Formula  Symmetry  Theory  Average volume per atom [Å³ per atom]
rubidium gallium protactinium chloride (RbGaPaCl6)  P-31c  r2SCAN+rVV10  33